First-principles data

[ωB97M-V without VV10//ωB97X-D3(BJ)] gaseous SeMe(NHtBu), name: (tert-butylamido)(methyl)selenium: dipole moment = 0.70 D
[ωB97X-D3(BJ)] gaseous singlet NiH(SiHCl2)Cl2 (remark: spin-contaminated; a species has a lower, rearranged form; a species is a high-lying singlet, not what would really form): dipole moment = 1.45 D
[rev-vdW-DF2] gaseous Os3(CO)10ClH, from the crystal with space group P-1, 2 formula units per primitive cell: dipole moment = 0.77 D, lowest harmonic frequency = 36 cm-1, average Os–C bond length = 1.922 Å, average Os–Cl bond length = 2.473 Å, mean Os-Os bond length = 2.871 Å, average bridged Os–Os distance = 2.860 Å